Simulation summary

| compound | symmetry | system | functional | remark | result |
|---|---|---|---|---|---|
| HfZrO4 | Pc | N on O's site next to W on Hf's site, polar orthorhombic phase, Hf and Zr in alternate (001) planes, charge 0, at a 3-fold site of O, C1 symmetry | RPBE at r²SCAN's lattice | - | bond length N-W (at the defect) 1.791 Å |
| transition state for diffusion of O into the TiN(100) surface | - | 1.4 O atoms/nm², between its most stable site up to 2.15 Å deep and that 2.15 to 4.3 Å deep | rev-vdW-DF2 | - | height of O above the clean surface's top atoms -2.13 Å; distance from O to the nearest N 1.38 Å; distance from O to the nearest Ti 1.91 Å; Bader charge of O -0.93 e |
| the reaction Ir(MeCp)(chd)* → Ir(cyclo[C(CH2)CHCHCHCH])(chd)* + H* on Ir(211) precovered with 7.7 O per nm² | - | 1.82 nm² cell, chd: 1,3-cyclohexadiene | r²SCAN+rVV10//rev-vdW-DF2 | the same calculation in rev-vdW-DF2 missed its lab check on clean surfaces' barriers; it binds differently on the clean surface | energy of the transition state less that on the clean surface, both relative to the gas 2.00 eV |
| nitrogen outdiffusion at the ruthenium (10$\bar{1}$0) surface | - | the most weakly bound atom of an adsorbed layer of 4.3 N atoms/nm² (3 per cell), with the others left on the surface, from its most stable site 2.15 to 4.3 Å deep to that up to 2.15 Å deep | r²SCAN+rVV10 + harmonic transition-state theory on rescaled rev-vdW-DF2 geometries and vibrations | not checked against measurements | log10 of the rate constant in s⁻¹ (200 °C) -1.8; log10 of the rate constant in s⁻¹ (300 °C) 0.8; log10 of the rate constant in s⁻¹ (400 °C) 2.6 |
| non-crystalline In$_2$O$_3$ | - | O atom (neighbours In at 2.00 Å (which has 4 O), In at 2.13 Å (6 O), In at 2.14 Å (6 O); 2.74 Å from the defect) at an O vacancy (charge +2; the missing O was bonded to 4 In; nearest metals In at 2.3 Å, In at 2.5 Å, In at 2.5 Å, In at 2.7 Å and In at 3.7 Å) | HSE06 on r²SCAN geometries | such values missed their lab check; a learned potential made the glass | quadrupole coupling C_Q of ¹⁷O 6.01 MHz; field-gradient asymmetry η 0.38 |
| α-cristobalite SiO$_2$(101) surface with 4.9 single silanol groups per nm² | - | Cr atom (in CrHO3; bonded to 3 O, and to O of the surface) of the adsorbed product of the step O-CrO2Cl* + H2O → O-CrO2(OH)* + HCl (earlier: CrO2Cl2 binds at O-H and loses Cl as HCl), coverage 0.61 per nm² | r²SCAN on r²SCAN+rVV10 geometries | the product may have lower forms | Bader charge of Cr (ground state) 2.14 e |
| AlI$_3$* → AlI$_2$* + I* step on Al-terminated Al$_3$Ta(110) at a N(CH$_3$)$_2$ precoverage of 3.6 nm⁻² | - | 1.4 nm² cell | RPBE//rev-vdW-DF2 | the layer rearranges into a higher form than its reference, and a lower one may exist; no saddle, and the path may rise further | energy of the proposed path's top relative to the gas-phase reactant 1.73 eV |
| clean monoclinic HfO$_2$(001) surface | - | reacted Cl2 (split into Cl (on Hf) and Cl (on O)), coverage 0.95 per nm² | r²SCAN on r²SCAN+rVV10 geometries | the surface is metastable, as it has a lower form; other products may be lower | shift of the vacuum level by the adsorbate (relative to the adsorbate-free surface) 0.29 eV |